Calculated properties

rutile TiO2 with 1 Ti replaced by Hf in a supercell of 8 formula units, single-domain pseudomorphic (101) film on SnO2, P1 symmetry, referred to the ideal rutile axes, at constant strain and 0 K by PBEsol (remark: the same calculation in r2SCAN+rVV10 missed its lab check; for one orientation of the dopants; the cell is polar, so this may be a frozen ferroelectric's response; undoped rutile TiO2 comes out much too soft) → permittivity between fields of ±1 MV/cm (normal to the film) 125, polarization induced by 1 MV/cm (normal to the film, in the stiffer sense) 10.67 μC/cm², energy density stored at 1 MV/cm (normal to the film, in the stiffer sense) 5.26 J/cm³